{"formula": "tetragonal Ba2Ag3BiSb4", "sg": "P-4m2, no. 115", "xc": "r²SCAN+rVV10", "interband ε2 (0.5 eV)": 11, "interband ε2 (0.75 eV)": 8.4, "interband ε2 (1 eV)": 11, "interband ε2 (1.25 eV)": 13, "interband ε2 (1.5 eV)": 18, "interband ε2 (2 eV)": 19}
{"formula": "tetragonal Ca2Ir2GeSi", "sg": "P4mm, no. 99", "xc": "DFT-r2SCAN", "resistivity times mean free path along worst axis [×10⁻¹⁶ Ω m²]": 19.6}